Computed values

Formula, Space group, System, Theory, Cubic forces at classical thermal displacements percent of harmonic, Four phonon percent of heat carrying phonons scattering, Tunnelling percent of conductivity
K6CdO4, P63mc, at 300 K, DFT (r2SCAN), 30, 10, 25
Ca3SbBO3, P63/mmc, at 300 K, DFT (r2SCAN), 15, 13, 10
BiCoSbO6, P42nm, at 600 K, r2SCAN+U, 20, 7, 7
Cs3Sr2PaS6, C2/m, at 300 K, r2SCAN+rVV10, 21, 12, 5
O2Se2SnSr2, "C2/m, no. 12", at 300 K, DFT (r2SCAN), 18, 11, 4
O4SiSm2Te, "Pbcm, no. 57", at 600 K, DFT (r2SCAN), 20, 14, 23
F15FeZr3, "R-3c, no. 167", at 600 K, r2SCAN+U, 22, 23, 51
cadmium germanium nitride (CdGeN2), "I-42d, no. 122", at 300 K, DFT (r2SCAN), 15, 5, 1